Simulation summary

crystal, space group, system, theory, remark, result, lab value
PbTi2O6, C2/m, (10-1) surface, r²SCAN+rVV10, -, surface energy 1.03 J/m², -
Y₈Sc₇CrO₂₄, "P1̄, No. 2", -, r²SCAN0, -, volume 11.9 Å³ per atom, -
CdInGaO4, Cmcm, -, r²SCAN, -, formation energy -1.73 eV per atom, -
Hf₂Ga₂Al, "Fdd2, No. 43", -, "a learned potential, on slabs that it relaxed and DFT didn't", -, "mean surface energy of the equilibrium shape, from slabs that a learned potential relaxed and DFT didn't 1.988 J/m²; share of the equilibrium shape on its main form of face, from slabs that a learned potential relaxed and DFT didn't 20 %; flatness of the equilibrium shape, from slabs that a learned potential relaxed and DFT didn't 1.01; elongation of the equilibrium shape, from slabs that a learned potential relaxed and DFT didn't 1.07; sphericity of the equilibrium shape, from slabs that a learned potential relaxed and DFT didn't 0.98", -
KPb₂(CO₃)₂F, "P6₃/mmc, No. 194", -, "derived from HSE06, and from the study of self-trapping (r²SCAN+rVV10, with the carrier's self-interaction removed), with any spin-orbit correction", -, "theoretical band gap, with any spin-orbit shift, less the depth of the self-trapped hole's level 2.01 eV", -
alpha-barium pentafluoroaluminate, -, -, "r²SCAN+U ΔSCF, scaled to measurement", -, estimated energy of Ce³⁺'s lowest 4f-5d absorption 4.87 eV, -
GaZr₇N₈, "Fm3̄m, No. 225", -, r²SCAN, -, bulk modulus 250 GPa, -
LaNi, "Cmcm, No. 63", -, r²SCAN, -, bulk modulus 54 GPa, -
Rh₂Al₉, "P2₁/c, No. 14", neutral missing Al atom, r²SCAN, -, change of the net moment by a vacancy 0.00 μB, -
Nb₂₇N, "I4/mmm, No. 139", without spin polarization, r²SCAN, -, volume 17.6 Å³ per atom, -
calcium indate, "P6̄, No. 174", -, "the study of doping limits (r²SCAN, against HSE06's band edges)", -, n-type doping limit below the conduction-band bottom 0.90 eV; p-type doping limit above the valence-band top 1.40 eV, -
AgCuHgGeS₄, "I4̄, No. 82", -, NEVPT2, -, energy of Co²⁺'s ⁴T1(F) band 0.737 eV; energy of Co²⁺'s ⁴T1(P) band 2.35 eV, -
(1 3 0)-oriented orthorhombic manganese orthovanadate surface, -, -, r²SCAN+U, -, ionization potential 6.57 eV, -
(0 0 1)-oriented AuInTe₂ surface, "I4̄2m, No. 121", -, the study of adsorption in BEEF-vdW (on RPBE's structures), -, spread of the adsorption energy of H over BEEF-vdW's ensemble 0.10 eV, -
(0 1 0)-oriented ScReAl surface, "Cmcm, No. 63", -, r²SCAN, -, work function 4.09 eV, -
BaCu₂GeS₄, "P3₁21, No. 152", -, HSEsol, -, formation energy -1.00 eV per atom, -
CuMgInTe3, Cm, -, a fit to the RPA's screening (on r²SCAN's bands), -, inverse range of the screening 1.13 Å⁻¹, -
La2MgO2Se2, Ibam, -, "r²SCAN+U ΔSCF, scaled to measurement", -, estimated energy of Ce³⁺'s lowest 4f-5d absorption 2.88 eV, -
ErNiGa₂, "Cmcm, No. 63", -, r²SCAN, -, bulk modulus 107 GPa, -
(2 0 1)-oriented CaSbS₂Br surface, "Pnma, No. 62", -, r²SCAN+rVV10, perhaps lowered by a distortion, surface energy 0.36 J/m², -
Cd5OS4, I-4, (312) surface, "HSE06, as a correction to r²SCAN+rVV10", -, ionisation energy by HSE06 6.62 eV; electron affinity by HSE06 at the most stable face 4.83 eV, -
MgPd₂Ag, "Fm3̄m, No. 225", -, r²SCAN, -, shear modulus 35 GPa; Young's modulus 97 GPa, -
Mg3TeSe2, P-3m1, -, DD-r²SCANH with spin-orbit coupling, -, theoretical band gap 1.48 eV, -
ZrFe₃Ge₂, "P6₃/mmc, No. 194", -, r²SCAN, -, largest atomic moment 2.82 μB; magnetisation 0.00 T; size of the spin polarisation at Fermi level 0.00 %; lead of parallel spins over the best other order -52 meV per magnetic atom, -
MnAu₄, "I4/m, No. 87", -, r²SCAN, -, density 16.42 g/cm³; energy above competing phases -14 meV/atom; cohesive energy 3.56 eV/atom; states at Fermi level 0.29 per eV per atom, density = 16.7 g/cm³ (ordered tetragonal)
SrIr, R-3m, -, r²SCAN+rVV10, -, largest atomic moment 0.59 μB; magnetisation 0.00 T; size of the spin polarisation at Fermi level 0.00 %; lead of parallel spins over the best other order -5 meV per magnetic atom, -
NaPt2Zn4, P42/mnm, (100) surface, RPBE, relaxed again to a volume 9% larger than its try's, adsorption energy of H by RPBE -0.01 eV, -
delafossite copper indium oxide, -, -, HSE06, -, theoretical least direct gap 2.65 eV; theoretical band gap with spin-orbit coupling 1.70 eV; density 6.37 g/cm³; energy above competing phases -9 meV/atom, -
ordered Ba₀.₂Sr₀.₈O, "C2/m, No. 12", -, r²SCAN+U, -, shear modulus 53 GPa; Young's modulus 133 GPa, -
Mn₃Sn, "Pm3̄m, No. 221", -, r²SCAN, -, formation energy -0.06 eV per atom, -
SmP3O9, C2221, -, r²SCAN, -, volume 13.2 Å³ per atom, -
Co₂AlO₄, "Imma, No. 74", "neutral missing O atom, oxygen-rich environment", r²SCAN, -, formation energy 4.79 eV, -